Calculated properties

SbPS in P4/nmm, on the lattice of SbPSe
functional: LDA (VWN)
N(E) within ~0.2 eV of EF: 0.389 states/eV per atom

Co₃Pt₂ in P3̄m1
functional: DFT (LDA)
N(E) within ~0.2 eV of EF: 2.720 states/eV per atom
largest local spin magnetic moment μ_spin: 0.000 μ_B

Ca₂HfTi₃Ir₄ in C222, constrained to the Ca₂HfZr₃Ir₄ lattice
functional: OFR2
N(E) within ~0.2 eV of EF: 0.881 states/eV per atom

VSnS₄ in I4̄
functional: DFT-PBEsol
N(E) within ~0.2 eV of EF: 0.417 states/eV per atom

Cu₃PO₄ in P4̄3m
functional: LAK
N(E) within ~0.2 eV of EF: 0.191 states/eV per atom

Ag7Sn2 in P-3m1, on the lattice of Ag7Al2
functional: DFT-r2SCAN
N(E) within ~0.2 eV of EF: 0.212 states/eV per atom

D019 Ni₃Sn
functional: DFT (LDA)
N(E) within ~0.2 eV of EF: 0.617 states/eV per atom

UNi₄Zn in F4̄3m, (001)-plane biaxial strain: +2.4%
functional: DFT-PBEsol
N(E) within ~0.2 eV of EF: 1.024 states/eV per atom
strain energy per atom: 10.43 meV per atom
average in-plane stress (tensile positive): 5.321 GPa